Simulation summary

| formula | symmetry | theory | result |
|---|---|---|---|
| C$_{5}$H$_{9}$Cl$_{5}$MoNO$_{2}$ | P2$_{1}$ | r2SCAN+rVV10 shifted to the HSE06 gap | refractive index at long wavelengths 1.77; electronic permittivity 3.13; refractive index at 589 nm 1.80; birefringence at long wavelengths 0.077; birefringence at 589 nm 0.087; Abbe number 32 |
| Na$_{3}$Hg$_{2}$ | P4$_{2}$/mnm | r2SCAN | states at Fermi level with spin-orbit coupling 0.44 per eV per atom |
| YSc$_{2}$AlN | P4/mmm | r2SCAN | resistivity times mean free path along worst axis 22.3 ×10⁻¹⁶ Ω m² |
| RbEuCl$_{3}$ | R3c | HSE06 | calculated band gap 3.1 eV |
| YTiIr | P4/nmm | r2SCAN | field gradient Vzz (Y) -0.29 ×10²¹ V/m²; field gradient's asymmetry (Y) 0.00; field gradient Vzz (Ti) 1.74 ×10²¹ V/m²; field gradient's asymmetry (Ti) 0.00; quadrupole coupling size (Ti) 10.4 MHz; highest NQR line (Ti) 2.23 MHz |
| KRuAsO6 | P312 | r2SCAN | mean Bader charge (K) 0.91 e; mean Bader charge (Ru) 2.19 e; mean Bader charge (As) 2.77 e; mean Bader charge (O) -0.98 e |
| AcAsO | Cmcm | r2SCAN | mean Bader basin volume (Ac) 23.1 Å³; mean Bader basin volume (As) 29.1 Å³; mean Bader basin volume (O) 14.4 Å³ |
| TiWFe$_{4}$ | F-43m | r2SCAN | reflectance (450 nm) 57 %; reflectance (550 nm) 61 %; reflectance (633 nm) 61 %; reflectance (650 nm) 60 % |